Calculations on Bi3AlGa2 (I-4m2, no. 119) with r²SCAN (remark: doubtful) yield a DOS within ~0.2 eV of EF of 0.029 states/eV per atom.
Calculations on Zr2HfO6 (Immm, no. 71) (pressurized to 4 GPa) with GGA-PBEsol yield a theoretical min. direct gap of 3.627 eV.
With GGA-PBEsol, we obtain for ZnMgNa2As2 (P-4m2, no. 115) (-1% biaxial strain parallel to (001)) a lattice parameter a of 4.180 Å, a unit-cell edge length c of 7.150 Å, a ρ of 3.795 g cm⁻³, a mean distance to the closest neighbouring atom of 2.748 Å, a shortest Zn–neighbor distance in the first coordination shell of 2.617 Å and a longest Zn–X distance (X = first-shell neighbor) of 2.617 Å.
With GGA-PBEsol, we obtain for ZnMgSiO4 (I2_12_12_1, no. 24) ([010]–[100] shear strain: +3%) a theoretical min. direct gap of 3.521 eV.
Calculations on hexagonal perovskite cesium magnesium chloride with PBEsol+D3(BJ) yield a V/N of 26 Å^3/atom.
With GGA-PBE, we obtain for ordered CdSe0.5S0.5 (F-43m, no. 216) a ΔHf of -0.6 eV/atom.
Calculations on Li6AsO5Cl (F-43m, no. 216) (+0.75% biaxial strain parallel to (001)) with SevenNet-l3i5 (machine-learned potential) yield a V/N of 12 Å^3/atom.
Calculations on orthorhombic SnAg8Se6 (+1.5% biaxial strain parallel to (001)) with r²SCAN yield a strain-induced change in total energy of 1.417 meV atom⁻¹ and a ⟨σ∥⟩ (tension positive) of 0.670 GPa.